Computed values

α-Al₂O₃, Zn incorporated on the Al sublattice adjacent to Hf incorporated on the Al sublattice, charge -1, spin 1/2, about C1 symmetry, nucleus: Al with 6 O at 1.85 to 2.00 Å, 3.52 Å from the atom with the most spin by DD-PBE0 on HSE06 geometries → ²⁷Al CQ -5.32 MHz, net spin within the atom's Voronoi cell 0.005 electrons
wurtzite AlN [P63mc], Sc on Al's site next to Y on Al's site, charge -1, spin 1/2, about C1 symmetry, nucleus: Al with 4 N at 1.87 to 1.90 Å, 5.31 Å from the atom with the most spin by HSE06 hybrid DFT → ²⁷Al CQ 2.37 MHz, electric field gradient asymmetry parameter 0.57, net spin within the atom's Voronoi cell 0.007 electrons, l = 0 projected spin population in the atom's PAW sphere 0.003 electrons, atomic p spin population ρp (PAW sphere) 0.002 electrons